Calculated properties

reaction MoSCl2(g) + e⁻ → MoCl2⁻(g) + S(g)
functional: CCSD(T)//ωB97X-D3(BJ)
remark: not checked against measurements; a large triples correction
E_th (thermochemical, 0 K): 2.23 eV

dissociative electron ionisation of an isolated SbH2F molecule giving neutral SbHF, H⁺ and 2 outgoing electrons
functional: r²SCAN-D4//ωB97X-D3(BJ)
remark: not checked against measurements
E_th (thermochemical, 0 K): 16.28 eV